Computed values

## ordered Sn0.6Ge0.4 in Imma, No. 74
r2SCAN results
density: 5.522 g/cm³
mean distance to the nearest neighbour: 2.652 Å
lattice constant a: 4.389 Å
lattice constant b: 4.400 Å
lattice constant c: 31.23 Å
mean distance from Ge to its 4 nearest neighbours: 2.617 Å

## AlCl3 in R-3
r2SCAN+D3(BJ) results
density: 2.529 g/cm³
mean distance to the nearest neighbour: 2.317 Å
lattice constant a: 5.907 Å
lattice constant c: 17.38 Å
mean distance from Al to its 6 nearest neighbours: 2.317 Å
observed: AlCl3 (hexagonal): density 2.44 g/cm³ (298 K)

## Ti4Ag3Au5 in Imm2, No. 44
r2SCAN results
density: 12.03 g/cm³
mean distance to the nearest neighbour: 2.792 Å
lattice constant a: 4.332 Å
lattice constant b: 4.335 Å
lattice constant c: 22.06 Å
mean distance from Ag to its 12 nearest neighbours: 2.940 Å

## MgCdHg3O5 in Cm, No. 8
r2SCAN results
density: 10.14 g/cm³
mean distance to the nearest neighbour: 2.212 Å
lattice constant a: 10.66 Å
lattice constant b: 4.613 Å
lattice constant c: 7.398 Å
β of the conventional cell: 132.6 °

## Ca6HfO8 in Fm-3m
r2SCAN results
density: 4.174 g/cm³
mean distance to the nearest neighbour: 2.250 Å
lattice constant a: 9.547 Å
mean distance from Ca to its 6 nearest neighbours: 2.399 Å

## HfTi3Ta4Cr4 in P2/m
r2SCAN results
density: 11.06 g/cm³
mean distance to the nearest neighbour: 2.619 Å
lattice constant a: 5.390 Å
lattice constant b: 4.898 Å
lattice constant c: 7.127 Å
β of the conventional cell: 90.06 °

## Y4Si3GeO14 in P2_1, No. 4
HSE06 results
density: 4.491 g/cm³
mean distance to the nearest neighbour: 1.755 Å
lattice constant a: 6.657 Å
lattice constant b: 6.710 Å
lattice constant c: 12.19 Å
β of the conventional cell: 90.09 °

## Be4Hg2Zn2Te5Se3 in Cm, No. 8
r2SCAN results
density: 6.002 g/cm³
mean distance to the nearest neighbour: 2.441 Å
lattice constant a: 28.39 Å
lattice constant b: 4.102 Å
lattice constant c: 7.076 Å
β of the conventional cell: 104.3 °